Within HISS, an As dangling bond (backed by one Al, one Ga and one In) with O in place of the As near the interface of Al2O3 on As-terminated In0.5Ga0.5As(001) (1.1 Å into the In0.5Ga0.5As from interface 1, the upper As-terminated (001) face of In0.5Ga0.5As against Al2O3) (remark: one site in one model; not checked against measurements) is found to have a passivation reaction energy (negative if exothermic) exchanging atoms with O2 molecules and grey As (Fermi level at mid-gap of In0.5Ga0.5As) of -2.79 eV.